DFT results

Task: estimate the r2SCAN result for a Zn atom (bonded to 4 O; 2.47 Å from the defect) at interstitial H (charge +1; as a hydroxyl; nearest metals Zn at 2.5 Å, In at 2.6 Å, Zn at 2.6 Å, In at 2.8 Å and In at 3.0 Å) in a-InGaZnO$_4$ (low density, 4.75 g/cc) (remark: not checked against measurements; a learned potential made the glass; without the cell's charged background, about 0.2 eV higher per unit of positive charge; with the core hole its sign may differ).
Answer: Zn 1s binding energy shift without final-state effects, relative to the Zn average in the defect-free film 0.62 eV and ΔE$_B$(Zn 1s, initial state) with respect to the same site in the defect-free cell 0.44 eV